Simulation summary

Formula & Space group & System & Theory & Ionization potential (IP) [eV] \\
\hline
GeSi2 & P3m1 & (11-20) surface, 7.8 Å film, hydrogen-capped & r2SCAN+rVV10 & 4.76 \\